Computed values

SiGe etching by aqueous HF2⁻ plus NH4⁺ (cluster SiH3-GeH3, Si-Ge bond broken), associative reaction path, 1 M etchant as a preformed complex, 3 added explicit waters
functional: PBE0-D3(BJ)/SMD//B3LYP-D4
remark: this method missed its lab check; no saddle was found, so a constrained structure stands in for it
relative free energy of TS2 at 25 °C (Si-Ge cleavage, separated reactants taken as zero): 88.6 kJ/mol

the aqueous cleavage of the Si-O bond of Si(CF3)(OH)2-OSiH3 (a cluster model of a low-k film or a silane's monolayer) by HF2⁻, 3 further explicit waters, etchant at 1 mol/L, associative path
functional: r2SCAN-D4/SMD//B3LYP-D4
remark: this method missed its lab check; in ωB97M-V/SMD it lies below a neighboring minimum, so is no barrier from that side; the vibrations don't confirm a saddle
ΔG of TS2 vs. separated reactants (H transfer, 25 °C): 0.1 kJ/mol

cleavage of the Al–O bond by HCl in water for the Al(OH)F(H2O)-OAl(OH)2(H2O) cluster model of Al2O3, 3 additional explicit water molecules, 1 M preassociated etchant, incoming ligand binds to the metal first
functional: LC-ωPBE-D3(BJ)/SMD//B3LYP-D4
remark: this method missed its lab check; includes the metal's uptake of water; the metal may hold too few waters; forms with a further bridge, which can be much lower, were left out
relative free energy of TS2 at 25 °C (Al-O cleavage, separated reactants taken as zero): -2.6 kJ/mol

Ge–Si bond oxidation in GeH(OH)2-SiH3 (SiGe cluster model) by aqueous H2O2, stepwise oxidative pathway, 1 M etchant, 3 added explicit waters
functional: ωB97M-V/C-PCM//B3LYP-D4
remark: this method missed its lab check; in ωB97M-V/SMD it lies below a neighboring minimum, so is no barrier from that side
relative free energy of TS2 at 25 °C (Ge-Si cleavage, separated reactants taken as zero): 70.6 kJ/mol

the aqueous cleavage of the Si-N bond of SiF3-NHSi(CH3)3 (a cluster model of SiCN) by water, 3 further explicit waters, in pure water, associative path
functional: ωB97M-V/C-PCM//B3LYP-D4
remark: this method missed its lab check; in ωB97M-V/SMD it lies below a neighboring minimum, so is no barrier from that side
ΔG of TS2 vs. separated reactants (H transfer, 25 °C): 36.0 kJ/mol
Gibbs free energy change at 25 °C from the isolated reactants to the third transition state (transfer of hydrogen): 30.6 kJ/mol

aqueous reaction SiF3-NHSiF3 + HF2⁻ (Si–N scission, SiN_x cluster model), microsolvated by 3 extra waters, 1 mol/L etchant, associative route
functional: PBE0-D3(BJ)/SMD//B3LYP-D4
remark: this method missed its lab check; in ωB97M-V/SMD it lies below a neighboring minimum, so is no barrier from that side
TS2 free energy vs. free reactants (2 H transfers, 25 °C): -24.1 kJ/mol

Si–N bond hydrolysis of the Si₃N₄ cluster model SiF3–N(SiH3)2 in water, assisted by CH₃COOH, microsolvated by 3 extra waters, 1 mol/L etchant, associative route
functional: ωB97M-V/C-PCM//B3LYP-D4
remark: this method missed its lab check; in ωB97M-V/SMD it lies below a neighboring minimum, so is no barrier from that side
ΔG of TS2 vs. separated reactants (H transfer, 25 °C): 13.3 kJ/mol

the aqueous cleavage of the Si-N bond of Si(NHSiH3)F2-NHSiH3 (a cluster model of silicon nitride) by HO2⁻ (keeping its O-O bond), 3 further explicit waters, etchant at 1 mol/L, associative path
functional: r2SCAN-D4/SMD//B3LYP-D4
remark: this method missed its lab check; in ωB97M-V/SMD it lies below a neighboring minimum, so is no barrier from that side
ΔG of TS2 vs. separated reactants (H transfer, 25 °C): -11.5 kJ/mol

aqueous reaction of the OH⁻ ion with GeF3-NH2 (a model cluster for the oxidised surface of germanium nitride) that breaks the Ge–N bond, microsolvated by 3 extra waters, 1 mol/L etchant, associative route
functional: r2SCAN-D4/SMD//B3LYP-D4
remark: this method missed its lab check; in ωB97M-V/SMD it lies below a neighboring minimum, so is no barrier from that side
ΔG_TS2 relative to the free reactants (Ge-O bond forming, T = 25 °C): -70.4 kJ/mol

Zr–N bond cleavage in Zr(OH)3-NHZr(OH)3 (a cluster model of an oxidized zirconium nitride surface) by HCl in aqueous solution, 3 additional explicit water molecules, 1 M preassociated etchant, incoming ligand binds to the metal first
functional: ωB97M-V/C-PCM//B3LYP-D4
remark: this method missed its lab check; includes the metal's uptake of water; the metal may hold too few waters; forms with a further bridge, which can be much lower, were left out
relative free energy of TS2 at 25 °C (Zr-N cleavage, separated reactants taken as zero): -200.4 kJ/mol

the aqueous cleavage of the Si-Br bond of Si(SiH3)3-Br (a cluster model of silicon after a halogen's etch) by acid hydrolysis with H3O⁺, 2 further explicit waters, etchant at 1 mol/L, associative path
functional: r2SCAN-D4/SMD//B3LYP-D4
remark: this method missed its lab check; no saddle was found, so a constrained structure stands in for it; probably too high, as the hydronium must stay beside the bond
relative free energy of TS2 at 25 °C (Si-Br cleavage, separated reactants taken as zero): 85.7 kJ/mol

cleavage of the Si–N bond by HF in water for the SiF3-N(CH3)2 cluster model of SiCN, microsolvated by 3 extra waters, 1 mol/L etchant, associative route
functional: ωB97M-V/SMD//B3LYP-D4
remark: this method missed its lab check; in ωB97M-V/SMD it lies below a neighboring minimum, so is no barrier from that side
TS2 free energy vs. free reactants (2 H transfers, 25 °C): 9.3 kJ/mol

silicon–silicon bond cleavage of SiH3–SiH3 by F⁻ in water, modelling silicon, 1 M etchant, no further explicit water, associative path
functional: PBE0-D3(BJ)/SMD//B3LYP-D4
remark: this method missed its lab check; no saddle was found, so a constrained structure stands in for it; in ωB97M-V/SMD it lies below a neighboring minimum, so is no barrier from that side; with so few waters the separated reactants lie too high, so the etchant seems too reactive
ΔG‡ of TS2 (Si–Si scission, 25 °C) measured from the separated reactants: 18.9 kJ/mol